Computed values

According to isotropic Eliashberg theory in r2SCAN, tetragonal BaPtIn<sub>3</sub> in I4mm has a superconducting critical temperature T<sub>c</sub> (isotropic Migdal–Eliashberg, r2SCAN) of 0.4 K.